Calculated properties

formula  symmetry  case  functional  remark  result
fcc Ir(111)/bcc Ta(110)/fcc Ir(111) trilayer with a spacer 2 atomic planes thick  -  stack listed bottom to top, 6:5:6 surface unit cells, maximum strain 0.9%, twist between close-packed rows of successive crystals 19° then 19°, leads twinned  PBEsol + Landauer transport  the same calculation in r2SCAN missed its lab check on sharp joins of pure metals; an idealized interface  AR 1.29 fΩ m²; mean electron reflectance 71.1 %; specific Landauer conductance (per unit area) 0.5534 ×10¹⁵ S/m²
V_O in a-In-Ga-O (In:Ga = 1:2)  -  simulation cell of 180 atoms, sample ID 5  HISS  a learned potential made the glass; not checked against measurements  +2/0 transition level depth below the conduction band edge, from the global-minimum site of each charge state 0.05 eV
amorphous InGaZnO4 (cooled at 3 K/ps)  -  O atom (bonded to 2 In, 1 Ga and 1 Zn; 3.39 Å from the defect) at an O vacancy (charge 0; the missing O was bonded to 1 Ga and 2 Zn; nearest metals Zn at 1.5 Å, Ga at 1.7 Å, Zn at 1.9 Å, Zn at 3.2 Å and Zn at 3.5 Å)  LAK on r²SCAN geometries  such values missed their lab check; a learned potential made the glass  C_Q (e²qQ/h) of ¹⁷O 2.32 MHz
gas-phase dissociative ionization e⁻ + HfCp(NMe2) → HfCp + NMe2⁺ + 2 e⁻  -  -  B2GP-PLYP-D3(BJ)//ωB97X-D3(BJ)  not checked against measurements; spin-contaminated; a ground state's spin is unsure; the ion is taken intact, though it has a lower isomer  thermochemical onset at 0 K 12.78 eV
AlRu  Pm-3m, cubic  isolated 1.48 nm thick (110) slab, number of atomic layers: 7, T: 300 K, transport axis: [001]  PBEsol on rescaled r²SCAN geometries  not checked against measurements; functionals differ widely on its moments  Sharvin conductance per unit width 21.5 G₀/nm; area-specific ballistic conductance G_bal/A 1.13 ×10¹⁵ S/m²; per-area ballistic conductance ratio (G/A)/(G/A)_bulk 0.882; fraction of bulk conductivity at the same constant scattering time 0.718
lone S ad-atom on Mo(110)  -  -  r²SCAN+rVV10  not checked against measurements  adatom adsorption energy, E_ads = E(slab+atom) − E(slab) − E(atom) -6.488 eV
the reaction AlHCl* → AlH* + Cl* on Al/Ni-terminated NiAl(110)  -  -  r²SCAN+rVV10//rev-vdW-DF2  the same calculation in rev-vdW-DF2 missed its lab check; the saddle has no imaginary mode on a rigid slab  activation energy (E_a) relative to the adsorbed reactant state 0.70 eV
amorphous In-Ga-Zn oxide (In:Ga:Zn = 4:2:3)  -  In atom (neighbours O at 2.04, 2.04, 2.06 and 2.07 Å; nearest metal Ga at 3.26 Å; 4.85 Å from the defect) at an O vacancy (charge +1; the missing O was bonded to 1 In, 1 Ga and 1 Zn; nearest metals Ga at 1.9 Å, Zn at 2.4 Å, In at 2.5 Å, Zn at 2.9 Å and In at 3.5 Å)  HSE06 on r²SCAN geometries  not checked against measurements; a learned potential made the glass; it may ionize in a larger cell; this method's Ga and In couplings were 30 to 70% too small in two measured radicals; the isotropic part lacks core polarization; this form is never the stable one in HSE06  ¹¹⁵In Fermi contact hyperfine coupling 161 MHz; smallest-magnitude principal value of the ¹¹⁵In hyperfine tensor 159 MHz; middle eigenvalue of the In-115 hyperfine matrix (ordered by magnitude) 159 MHz; largest-magnitude principal value of the ¹¹⁵In hyperfine tensor 166 MHz